Simulation summary

r2SCAN+rVV10 gives coherently strained Ag on Pt(100) (θ = 1 ML) a work function of 4.47 eV, a shortest distance from the first layer to substrate Pt of 2.84 Å, a Bader charge per atom of the first layer of 0.12 e, a magnitude of the top layer's Hirshfeld spin moment per atom of 0.00 μB and a top layer's d-band centre relative to the Fermi level of -4.02 eV.
rev-vdW-DF2 predicts that an adlayer of CN on Co(0001) (0.85 nm² cell) (remark: the surface itself rearranges) has a work function (5.9 per nm²) of 6.06 eV, a mean Bader charge per adsorbate (5.9 per nm²) of -0.79 e, a work function (7.1 per nm²) of 6.47 eV and a mean Bader charge per adsorbate (7.1 per nm²) of -0.73 e.
rev-vdW-DF2 predicts that cyclopentadienyl on NiAl(110) with mixed Al–Ni termination (cell cross-section 1.64 nm^2) has a work function (0.6 per nm²) of 4.37 eV, a mean Bader charge per adsorbate (0.6 per nm²) of -0.88 e, a work function (1.2 per nm²) of 3.99 eV, a mean Bader charge per adsorbate (1.2 per nm²) of -0.90 e, a work function (1.8 per nm²) of 3.85 eV and a mean Bader charge per adsorbate (1.8 per nm²) of -0.82 e.
rev-vdW-DF2 gives an adlayer of atomic C on Si-terminated Mo5Si3(110) (1.01 nm² cell) a work function (1.0 per nm²) of 5.02 eV and a mean Bader charge per adsorbate (1.0 per nm²) of -1.40 e.
RPBE//r2SCAN+rVV10 predicts that Cl/Al(111) with 14.5 Cl atoms nm⁻² adsorbed on the originally clean surface (0.83 nm^2 surface supercell) (remark: a rebuilt layer, which a real surface needn't reach; r2SCAN+rVV10 missed its lab check on level shifts) has a work function of 5.59 eV and a change in work function from the unmodified surface of 1.57 eV.
r2SCAN gives an isolated 1.82 nm thick (100) slab of tantalum [Im-3m] (11 monolayers) (remark: this method missed its lab check on elements' work functions) a work function of 3.77 eV.
r2SCAN+rVV10 predicts that Ru grown pseudomorphically on monolayer MoS2 (film thickness of 3 monolayers) has a work function of 4.25 eV, a shortest distance from the first layer to substrate S of 2.22 Å, a Bader charge per atom of the first layer of 0.17 e, a magnitude of the top layer's Hirshfeld spin moment per atom of 1.79 μB and a top layer's d-band centre relative to the Fermi level of -1.36 eV.
rev-vdW-DF2//r2SCAN+rVV10 gives initially bare Cu(100), after adsorbing 1.0 H per nm² (1.01 nm² cell) (remark: r2SCAN+rVV10 missed its lab check on level shifts) a work function of 4.76 eV and a change in work function from the unmodified surface of 0.00 eV.
r2SCAN+rVV10 predicts that coherently strained Fe on Rh(111) (θ = 1 ML) (remark: the slab's magnetism may be an artefact) has a work function of 4.70 eV, a shortest distance from the first layer to substrate Rh of 2.57 Å, a Bader charge per atom of the first layer of 0.25 e, a magnitude of the top layer's Hirshfeld spin moment per atom of 3.12 μB and a top layer's d-band centre relative to the Fermi level of -1.31 eV.
rev-vdW-DF2 gives an adlayer of atomic O on Si-terminated tetragonal WSi2(112) (1.24 nm² cell) (remark: the surface itself rearranges; may be far too high, as forms that rebuild the surface were set aside) a work function (16.1 per nm²) of 6.36 eV and a mean Bader charge per adsorbate (16.1 per nm²) of -1.56 e.
r2SCAN+rVV10 predicts that a full inhibitor layer of butyltrihydroxysilane (bound by Si(nBu)(OH)3 → SiC4H11O3* + ½ H2) on bare W(110) surface (1.48 nm² slab cell, inhibitor loading 5.4 molecules/nm²) (remark: its electronic state is in doubt; some protons have moved) has a work function of 2.56 eV.
rev-vdW-DF2 predicts that NH3 on Ti5Si3(0001) with mixed Si/Ti termination (cell cross-section 1.44 nm^2) (remark: the program warned about an electronic state) has a work function (0.7 per nm²) of 3.94 eV, a mean Bader charge per adsorbate (0.7 per nm²) of 0.05 e, a work function (2.8 per nm²) of 2.65 eV, a mean Bader charge per adsorbate (2.8 per nm²) of 0.00 e, a work function (4.2 per nm²) of 2.25 eV and a mean Bader charge per adsorbate (4.2 per nm²) of -0.03 e.
rev-vdW-DF2 gives an adlayer of (CH3)3CN on Mo(110) (1.75 nm² cell) a work function (4.0 per nm²) of 3.14 eV and a mean Bader charge per adsorbate (4.0 per nm²) of -0.98 e.
r2SCAN+rVV10 predicts that coherently strained Ru on Nb(100) (θ = 1 ML) has a work function of 4.07 eV, a shortest distance from the first layer to substrate Nb of 2.61 Å, a Bader charge per atom of the first layer of -0.94 e, a magnitude of the top layer's Hirshfeld spin moment per atom of 0.00 μB and a top layer's d-band centre relative to the Fermi level of -1.11 eV.
rev-vdW-DF2 gives Ru(10-11) with an adsorbed PhEt layer (1.59 nm² cell, PhEt: ethylbenzene) (remark: at best metastable in rev-vdW-DF2; a forced packing, past saturation) a work function (3.2 per nm²) of 3.45 eV and a mean Bader charge per adsorbate (3.2 per nm²) of -0.53 e.
RPBE on rescaled r2SCAN geometries gives a free-standing 3.08 nm thick (111) film of Rh [Fm-3m] (14 atomic layers) (remark: this method missed its lab check on elements' work functions) a work function of 4.96 eV.